{"compound": "AlH2(dmap) adsorbed on Al/Cu-terminated θ-CuAl2(101)", "system": "dmap: 1-dimethylamino-2-propoxide", "method": "r²SCAN+rVV10//rev-vdW-DF2", "remark": "the same calculation in rev-vdW-DF2 missed its lab check on binding energies; a bond is so stretched that an adsorbate may be little more than its pieces", "G_ads (harmonic), 10 Pa, 200 °C [eV]": -0.84, "G_ads (harmonic), 10 Pa, 300 °C [eV]": -0.55, "G_ads (harmonic), 10 Pa, 400 °C [eV]": -0.27}